First-principles data

Sc in place of one Si atom 3.1 Å below the Si-terminated C54-TiSi2(111) surface, axes a < b < c by rev-vdW-DF2 (remark: the clean surface is partly reconstructed) → height of Sc relative to the top atomic plane of the clean surface -3.07 Å, off-site displacement of Sc 0.06 Å, d_min(Sc–Si) 2.68 Å, d_min(Sc–Ti) 2.73 Å, QTAIM charge of Sc 1.19 e, maximum host-atom displacement 0.29 Å
NiAl(110) slab with one Sc atom substituted at the Ni site 0.2 Å below its Al/Ni-terminated surface, structural relaxation displaces scandium from the site by rev-vdW-DF2 → height of Sc relative to the top atomic plane of the clean surface 0.70 Å, off-site displacement of Sc 0.90 Å, d_min(Sc–Al) 2.74 Å, d_min(Sc–Ni) 2.93 Å, QTAIM charge of Sc 1.17 e, maximum host-atom displacement 0.20 Å
Si-terminated CoSi₂(111) surface with one Si atom at 1.5 Å depth replaced by Sc by rev-vdW-DF2 → height of Sc relative to the top atomic plane of the clean surface -1.24 Å, off-site displacement of Sc 0.22 Å, d_min(Sc–Co) 2.43 Å, d_min(Sc–Si) 2.65 Å, QTAIM charge of Sc 1.31 e, maximum host-atom displacement 0.39 Å
substitutional Sc at the Mo site 5.0 Å below the Si-terminated (112) surface of tetragonal MoSi₂ by rev-vdW-DF2 → height of Sc relative to the top atomic plane of the clean surface -5.00 Å, off-site displacement of Sc 0.05 Å, d_min(Sc–Si) 2.65 Å, d_min(Sc–Mo) 3.17 Å, QTAIM charge of Sc 1.24 e, maximum host-atom displacement 0.14 Å